Task: estimate the PBEsol+D3(BJ) result for a neutral phosphorus vacancy (site 3 of 3) in In7NP6 [Imm2] (28-site supercell, all Δμ = 0 relative to the elemental phases) (remark: doubtful: it includes the strain energy of another functional's geometry).
Answer: E_form 2.19 eV

Task: estimate the PBEsol result for a neutral zinc vacancy in Sc2ZnAl3 [Pmm2] (36-site supercell, all Δμ = 0 relative to the elemental phases).
Answer: E_form 1.72 eV

Task: estimate the r²SCAN result for the (0 1 0) ordered W0.5Mo0.5 surface [Cmme] (t_film = 6.7 Å).
Answer: work function 4.81 eV

Q: What does MACE-MPA-0 (machine-learned potential) give for a neutral titanium antisite on the zirconium site (site 1 of 2) in ordered Zr0.8Ti0.2C [R-3m] (30-site supercell, all Δμ = 0 relative to the elemental phases)?
A: The E_form is 0.46 eV.